{"formula": "LaScIn", "sg": "P4/nmm", "xc": "LDA", "density of states N(E) averaged over approximately E_F ± 0.4 eV [states/eV per atom]": 1.233}
{"formula": "4Hb-tantalum disulphide", "case": "Al_Ta (site 1 of 2), on 1 of 12 sublattice sites", "xc": "r2SCAN+SOC", "density of states N(E) averaged over approximately E_F ± 0.4 eV [states/eV per atom]": 0.462}
{"formula": "molybdenum triboride (MoB3)", "sg": "R-3m", "case": "P_B, on 1 of 24 sublattice sites", "xc": "r2SCAN+D3(BJ)", "density of states N(E) averaged over approximately E_F ± 0.4 eV [states/eV per atom]": 0.195}
{"formula": "Hf2Zr2Ti3N7", "sg": "R3m", "case": "Pb_Ti (site 3 of 3), x_Pb = 16.7%", "xc": "r2SCAN", "density of states N(E) averaged over approximately E_F ± 0.4 eV [states/eV per atom]": 0.310}
{"formula": "W5AlN6", "sg": "P3m1", "case": "neutral V_W (site 1 of 5), supercell of 48 atoms", "xc": "GAM", "density of states N(E) averaged over approximately E_F ± 0.4 eV [states/eV per atom]": 0.502}
{"formula": "Zr8C4O3", "sg": "C2/m", "case": "neutral O vacancy (site 1 of 2), 30-atom cell", "xc": "LDA", "density of states N(E) averaged over approximately E_F ± 0.4 eV [states/eV per atom]": 0.344}
{"formula": "Sn2Cr3Se8", "sg": "C2/m", "case": "neutral V_Sn, supercell of 26 atoms", "xc": "r2SCAN+rVV10", "density of states N(E) averaged over approximately E_F ± 0.4 eV [states/eV per atom]": 0.273, "spin polarisation of the electronic states near the Fermi level [%]": 40.54, "net μ_spin per cell [Bohr magnetons]": 15.31, "largest single-site spin moment (m_max) [Bohr magnetons]": 3.259}
{"formula": "BaSc4Al5", "sg": "P4/mmm", "case": "Zn_Al (site 3 of 3), on 1 of 20 sublattice sites", "xc": "r2SCAN", "density of states N(E) averaged over approximately E_F ± 0.4 eV [states/eV per atom]": 0.552}
{"formula": "vanadium(II) sulfide (VS)", "sg": "P-6m2", "case": "neutral H_i, supercell of 36 atoms", "xc": "PBEsol", "density of states N(E) averaged over approximately E_F ± 0.4 eV [states/eV per atom]": 0.662}
{"formula": "Nb4AlC2", "sg": "Cmcm", "xc": "r2SCAN+D3(BJ)-ATM+SOC", "density of states N(E) averaged over approximately E_F ± 0.4 eV [states/eV per atom]": 0.402}
{"formula": "SrRh6Sb3As", "sg": "P-6m2", "case": "Ni_Rh (11-fold site), on 1 of 18 sublattice sites", "xc": "r2SCAN", "density of states N(E) averaged over approximately E_F ± 0.4 eV [states/eV per atom]": 0.453}
{"formula": "In2Sb2SeTe5", "sg": "Cm", "case": "neutral Te_In (6-fold site), supercell of 30 atoms", "xc": "rVV10", "density of states N(E) averaged over approximately E_F ± 0.4 eV [states/eV per atom]": 0.319}